Simulation summary

[PBEsol ΔSCF on r2SCAN+rVV10 geometries] bare TiN (100) substrate, C atom (in C2H5Zn; bonded to 2 H, C and Zn) of the adsorbed product of the step ZnEt2 → ZnEt* + Et*, adsorbed at a surface density of 0.86 × 10¹⁴ per cm² (remark: its lab check passed, but had no case like this; the product may have lower forms): core-level C 1s binding energy (from the Fermi level, calibrated to one measured line) = 283.98 eV
[HSE06] Se-for-N substitution at an N dangling-bond site back-bonded to two Si, near the Si2N2O/Si(001) interface, z = 0.4 Å into amorphous Si2N2O, with z = 0 at interface 1 (remark: one site in one model; one charge is only metastable; this method missed its lab check): transition level above valence band of Si (+1/0) = -0.20 eV
[ωB97M-V with measured sublimation enthalpies] reaction Ru(dmbd)(CO)3(g) + 3 CH3OH(g) → Ru(s) + dmbd(g) + 6 HCHO(g), dmbd: 2,3-dimethylbutadiene (remark: this method missed its lab check): reaction enthalpy at 298 K = 4.31 eV
[HSE06] monoclinic ZrO2 [P21/c], tantalum-calcium pair (Ta_Zr–Ca_Zr), charge -2, spin 1/2, about C1 symmetry, nucleus: Ca with 7 O at 2.22 to 2.43 Å, part of the defect, 3.31 Å from the atom with the most spin (remark: the isotropic part lacks core polarization): isotropic ⁴³Ca hyperfine coupling a = -0.39 MHz, axial ⁴³Ca hyperfine coupling b (A∥ = a + 2b) = -0.14 MHz
[r2SCAN on HSE06 geometries] hafnon (HfSiO4), phosphorus-lanthanum pair (P_Si–La_Hf), charge +1, spin 1/2, about C2v symmetry, nucleus: P with 4 O at 1.53 to 1.54 Å, part of the defect, 5.31 Å from the atom with the most spin (remark: not a gapped ground state in this method; the isotropic part lacks core polarization): isotropic ³¹P hyperfine coupling a = -0.46 MHz, axial ³¹P hyperfine coupling b (A∥ = a + 2b) = -0.14 MHz
[HSE06-D3(BJ)//r2SCAN+rVV10] otherwise uncovered Si0.5Ge0.5(001)-2×1, commensurate with the silicon lattice at −2.0% strain, reaction OH* → O* + H* (decomposition of an adsorbed fragment; the group's H moves to a surface Si atom that is two bonds from its site, and its O atom bonds to a surface Ge atom that is bonded to its site) at the two atoms of one dimer (Si-OH and Si-H), cell cross-section 2.36 nm² parallel to the surface (remark: r2SCAN+rVV10 missed its lab check on barriers; its electronic state is in doubt; one random arrangement of the alloy): activation barrier = 1.79 eV, reverse barrier = 1.25 eV
[r2SCAN] Si diffusion along the Σ5 (310)[001] symmetric tilt grain boundary in fcc Al (remark: this method missed its lab check): energy of the substitutional Si above the most stable state of Si there = 0.00 eV, energy of the pair of substitutional Si and a vacancy on Al sites above the most stable state of Si there = 0.47 eV, energy of the Si interstitial or interstitialcy above the most stable state of Si there = 0.20 eV
[rev-vdW-DF2] N2H4* → 2 NH2* on CO-precovered Mo(321) (9.0 CO/nm²), 1.11 nm² of surface per periodic cell (remark: this method missed its lab check on clean surfaces' barriers; the layer has a lower arrangement that the search missed; counts from the reactant's rearranged layer; the search may have missed a lower arrangement of the layer; any barrier to entering the layer is left out): energy of the transition state relative to the gas-phase reactant = -1.92 eV
[r2SCAN on HSE06 geometries] ordered Hf0.5Zr0.5O2 [Pc], nitrogen-gallium pair (N_O–Ga_Hf), polar orthorhombic phase, Hf and Zr in alternate (001) planes, charge -1, spin 1/2, on the O site with 2 Hf and 1 Zr at a mean 2.11 Å, about C1 symmetry, nucleus: O with 1 Hf at 2.00 Å, 1 Ga at 2.10 Å and 1 Zr at 2.11 Å, 2.7 Å from the atom with the most spin (remark: this charge is never the stable one; in a test radical the isotropic part was over 25% off the all-electron value): isotropic ¹⁷O hyperfine coupling a = -6.66 MHz, axial ¹⁷O hyperfine coupling b (A∥ = a + 2b) = -4.24 MHz
[r2SCAN on HSE06 geometries] α-Ge, interstitial titanium (Ti_i), at the measured lattice, charge +2, spin 1, about C3v symmetry, nucleus: Ge with 4 Ge at 2.44 to 2.57 Å and 1 Ti at 2.58 Å, 2.58 Å from the atom with the most spin, mean of 3 alike (remark: a mean over unlike nuclei or directions; the isotropic part lacks core polarization): isotropic ⁷³Ge hyperfine coupling a = 5.94 MHz, axial ⁷³Ge hyperfine coupling b (A∥ = a + 2b) = 0.24 MHz
[PBEsol on HSE06 geometries] MgO [Fm-3m], nitrogen-boron pair (N_O–B_Mg), charge +1, spin 1/2, about Cs symmetry, nucleus: O with 1 B at 1.41 Å and 4 Mg at 2.16 to 2.25 Å, 2.44 Å from the atom with the most spin, mean of 2 alike (remark: this charge is never the stable one): isotropic ¹⁷O hyperfine coupling a = -1.75 MHz, axial ¹⁷O hyperfine coupling b (A∥ = a + 2b) = -5.92 MHz, quadrupole coupling eQVzz/h of ¹⁷O = -3.69 MHz, net spin on the atom (in its Voronoi cell) = 0.032 electrons
[r2SCAN+rVV10] fluorinated wurtzite ZnO(10-10) with 11.9 F/nm², ligand transfer F* + SiI4 → I* + SiFI3, which hands I to a top Zn atom (originally bonded to 4 F and 1 O), simulation cell with a 1.34 nm² cross-section parallel to the surface (remark: the surface is metastable, as it has a lower form): length of the new I-Zn bond in the product = 2.61 Å
[HSE06] Si(001) channel with La-doped HfO2/SiO2 as gate dielectric, Hf atom (bonded to 6 O at 2.04 to 2.23 Å; 4.7 Å into the amorphous HfO2 from the SiO2/HfO2 interface nearest the channel's lower face) in a stack (remark: one small model of the interface): intrinsic-atomic-orbital (IAO) charge of Hf (ground state) = 1.59 e
[DD-PBE0 on HSE06 geometries] wurtzite GaN [P63mc], Tc on Ga's site, charge +2, spin 1, about C3v symmetry, nucleus: Ga with 4 N at 1.93 to 2.03 Å, 3.26 Å from the atom with the most spin, mean of 3 alike: quadrupole coupling eQVzz/h of ⁶⁹Ga = 27.0 MHz, net spin on the atom (in its Voronoi cell) = 0.012 electrons
[rev-vdW-DF2//r2SCAN+rVV10] biaxially strained H-passivated Si(001)-2×1 (ε = −3.0%), neutral In atom on Si's site, calculated in a cell of 2.22 square nanometers (remark: r2SCAN+rVV10 missed its lab check): segregation energy from the ninth atomic layer to the sixth atomic layer (negative if favourable) = -0.02 eV, segregation energy from the ninth atomic layer to the top atomic layer, with that site's H gone to the gas as ½ H2 (negative if favourable) = -0.53 eV
[r2SCAN-D4//rev-vdW-DF2] sublimation 1/3 Ni3(hfac)6(s) → NiC10F12H2O4(g), type: molecular crystal, space group: P21/c, Z (primitive): 4, model: ordered (actual crystal disordered) (remark: the same calculation in rev-vdW-DF2 missed its lab check on differences between like compounds): static sublimation energy (no vibrations) = 129.7 kJ/mol, sublimation enthalpy at 298 K (estimated as the static energy minus 2RT) = 124.8 kJ/mol
[RPBE ΔSCF on r2SCAN+rVV10 geometries] Ir(111)-(2×2)-O (θ = 1/4, fcc sites), surface Ir atom (bonded to H, O and 9 Ir; 1.2 Å below the adsorbate-free surface's top heavy atom; one of 2 alike) beside reacted SiH2(NMe2)2 (split into C4H12N2Si (on Ir and O), H (on O) and H (on Ir)), adsorbed at a surface density of 0.98 × 10¹⁴ per cm² (remark: its lab check passed, but had no case like this; other products may be lower): core-level Ir 4f7/2 binding energy (from the Fermi level, calibrated to one measured line) = 60.67 eV, core-level Ir 4f7/2 binding-energy shift (relative to the substrate's own line) = -0.14 eV
[LC-ωPBE-D3(BJ)/SMD//B3LYP-D4 with no outer waters] inner-sphere complexation of [Fe(H2O)6]²⁺ with I⁻ in water to give [FeI(H2O)5]⁺ and H2O (remark: the same calculation in ωB97M-V/SMD missed its lab check; the method's mean absolute error on like measurements is 10.4 log units): log10 of the binding constant at 25 °C = 3.7
[RPBE on r2SCAN geometries] AlNi [Pm-3m], dissolved Y, chemical potentials bounded by the elemental phases or spontaneous vacancy formation, competing compounds not considered (remark: the same calculation in r2SCAN missed its lab check; may not be converged with the cell's size; this route is in doubt): equilibrium activation energy of diffusion by Ni vacancies, from its most stable site (Ni-rich) = 5.89 eV, equilibrium activation energy of diffusion by Ni vacancies, from its most stable site (Al-rich) = 2.77 eV
[PBEsol ΔSCF on r2SCAN+rVV10 geometries] OH-terminated amorphous SiO2 (4.1 OH nm⁻²), C atom (in a molecule with no bond to the surface; bonded to 3 H and C; one of 2 alike) of intact adsorbed Hf(MeCp)2Me(OMe), adsorbed at a surface density of 0.69 × 10¹⁴ per cm² (remark: not checked against measurements; one small patch, and a learned potential made the glass; the surface is metastable, as it has a lower form): core-level C 1s binding-energy shift (relative to C bonded to 3 H and C in gaseous Hf(MeCp)2Me(OMe)) = -0.11 eV
[HSE06] quartz-type GeO2, nitrogen-nitrogen pair (N_O–N_O), charge -1, spin 1/2, about C1 symmetry, nucleus: N with 2 Ge at 1.81 Å, part of the defect and with the most spin (remark: this charge is never the stable one): net p spin on the atom (in its PAW sphere) = 0.546 electrons
[RPBE-D3//r2SCAN+rVV10] HNMe2 adsorbed on GaAs(100)-(2×2), ending in As dimers with one H each, coverage 0.78 per nm², intact (remark: not checked against measurements): adsorption energy (negative if bound) = -0.46 eV
[LDA] La-doped wurtzite Zn0.67Mg0.33O with La on 4.17% of cation sites and charge-compensating vacancies on 2.08% of cation sites, zero pressure, one Zn29Mg16La2O48 SQS (remark: the same calculation in r2SCAN+rVV10 missed its lab check): optical permittivity perpendicular to c = 3.99, optical permittivity along c = 4.08
[HSE06] normal spinel Al2MgO4, vanadium on the magnesium site (remark: this method missed its lab check on levels): emission width at 300 K (electron capture at charge +2) = 0.91 eV
[r2SCAN with HSE06 band edges] InAl3P4 [P-43m], interstitial Mo, an ordered alloy (remark: a lower state may be missing; such peaks were too low in GaN): emission peak if radiative (hole capture at charge 0) = 1.08 eV
[r2SCAN] bulk GaP (F-43m) in which 3.12% of the gallium sites are occupied by beryllium (impurity density 7.7×10²⁰ cm⁻³), periodically doped with neutral impurities, r2SCAN cell parameters from before doping, excluding SOC (remark: the same calculation in HSE06 missed its lab check): optical effective mass of the holes = 0.463 m_e, unscreened plasma energy = 1.52 eV
[HSE06] wurtzite AlN, hydrogen-lithium pair (H_i–Li_Al), charge +1, spin 1, about Cs symmetry, nucleus: N with 3 Al at 1.85 to 1.86 Å and 1 Li at 1.90 Å, 3.37 Å from the atom with the most spin (remark: the ground state is unsure): net p spin on the atom (in its PAW sphere) = 0.042 electrons
[HSE06 ΔSCF on r2SCAN geometries] amorphous Ga-Zn-O with Ga:Zn = 5:1, nearest metal to an H on metal at an O vacancy holding two H (charge +2) (remark: not checked against measurements; a learned potential made the glass; without the cell's charged background, about 0.2 eV higher per unit of positive charge): core-level Ga 2p binding-energy shift (relative to its element's mean in the defect-free film, mean over 8 sites where that is Ga) = 0.35 eV, core-level Ga 2p binding-energy shift (relative to its element's mean in the defect-free film, lowest of 8 sites where that is Ga) = 0.05 eV, core-level Ga 2p binding-energy shift (relative to its element's mean in the defect-free film, highest of 8 sites where that is Ga) = 0.82 eV
[LDA] wurtzite GaN with Ca on 16.7% of the cation sites and Zr on 16.7% of the cation sites, (0001) film at 0% biaxial strain, one quasi-random Ga32Ca8Zr8N48 cell, lowest unconstrained path found for polarization reversal in 48 formula units (remark: not checked against measurements): switching barrier = 67.7 meV per formula unit
[r2SCAN+rVV10] clean SnO2(110) (rutile), reaction Sn(OiPr)2* + iPrOH(g) → Sn(OiPr)3* + H* (on O) at a top Sn atom (originally bonded to 5 O), simulation cell with a 1.29 nm² cross-section parallel to the surface (remark: not checked against measurements; a state may be metastable; sensitive to the slab's thickness): reaction energy of the ligand's uptake = -0.94 eV
[HSE06+D3(BJ)] O vacancy near the interface of amorphous HfO2 on monolayer WS2, within a-HfO2, 6.1 Å beyond interface 2, first shell of 3 Hf (remark: one site in one model; one charge is only metastable; a nearby site is lower; a lower state of another sort isn't counted; not converged with the cell's size; a lower structure may be missing; this method missed its lab check): transition level above valence band of amorphous HfO2 (+2/0) = 4.22 eV, transition level below conduction band of amorphous HfO2 (+2/0) = 1.33 eV
[r2SCAN-D4//ωB97X-D3(BJ)] gas-phase ligand exchange Cu(hfac)(cod) + AlH3 → CuH(cod) + AlH2(hfac), cod: 1,5-cyclooctadiene, hfac: hexafluoroacetylacetonate (remark: not checked against measurements): transition-state enthalpy at 298 K (relative to the separated reactants, singlet path, step 2 of 2) = -119.0 kJ/mol